Br₃INb (space group Cm) | r²SCAN+rVV10 | E_f: -0.92 eV per atom
potassium metaaluminate (space group Cmce) | r2SCAN meta-GGA | E_f: -2.76 eV per atom [lab value: KAlO2 (Pbca): formation enthalpy = -1141 kJ/mol (298 K)]
InPtTa (space group F4̄3m) | r2SCAN meta-GGA | E_f: -0.51 eV per atom
Ti3B4O (space group R-3m) | r2SCAN meta-GGA | E_f: -1.49 eV per atom
IrS₃Sc (space group R3̄) | r2SCAN meta-GGA | E_f: -1.25 eV per atom
Br₆K₂Mn (space group I4/m) | r²SCAN+U+rVV10 | E_f: -1.29 eV per atom
nickel monoboride (space group Pbca) | r2SCAN meta-GGA | E_f: -0.06 eV per atom [lab value: NiB (orthorhombic, Cmcm): formation enthalpy = -46.4 kJ/mol (298 K)]
N₃TaZr (space group R3̄) | r2SCAN meta-GGA | E_f: -1.47 eV per atom
Ag₃KS₃Tl₂ (space group P2₁/m) | r²SCAN+rVV10 | E_f: -0.42 eV per atom
Cl₆K₂V (space group I4/mmm) | r²SCAN+U | E_f: -1.74 eV per atom
CaF₆Pd (space group R3̄m) | r²SCAN+rVV10 | E_f: -2.52 eV per atom
Co₄CuO₅ (space group C2/m) | r²SCAN+U | E_f: -1.12 eV per atom
Cl₉Cs₃W₂ (space group R3m) | DFT (PBE) | E_f: -1.40 eV per atom [lab value: Cl9Cs3W2 (phase not stated): formation enthalpy = -2507 kJ/mol (298 K, combustion and solution calorimetry)]
B₄FeTh (space group P4/mmm) | r2SCAN meta-GGA | E_f: -0.52 eV per atom
scandium oxide fluoride (space group Cmcm) | r²SCAN+D4 | E_f: -4.01 eV per atom
Se₅TlY₃ (space group P2₁/m) | r²SCAN+rVV10 | E_f: -1.90 eV per atom
CdI2-type platinum(IV) oxide | r2SCAN meta-GGA | E_f: -0.57 eV per atom [lab value: PtO2 (phase not stated): formation enthalpy = -134 kJ/mol (298 K)]
LuBi(BO3)2 (space group P-1) | r2SCAN meta-GGA | E_f: -2.62 eV per atom
alpha-Hg₃K₂S₈Sn₂ | r²SCAN+rVV10 | E_f: -0.66 eV per atom
Cu5ScSe4 (space group I-4) | r²SCAN+rVV10 | E_f: -0.50 eV per atom
Cl₄KLi₂Tl (space group I422) | r²SCAN+rVV10 | E_f: -1.89 eV per atom
Na₃S₈Tl₅ (space group P422) | r2SCAN meta-GGA | E_f: -0.56 eV per atom
LuNO₂Th (space group P3m1) | HSE06 hybrid DFT | E_f: -2.90 eV per atom
MoNTa₂ (space group P6₃/mmc) | DFT (PBE) | E_f: -0.42 eV per atom